Computed values

LiScS2 (Pm); r²SCAN; cell volume per atom: 17.9 Å³ per atom
rhombohedral Rh$_{4}$Y$_{13}$Sb$_{9}$Te$_{4}$ (R3); r²SCAN; cell volume per atom: 27.7 Å³ per atom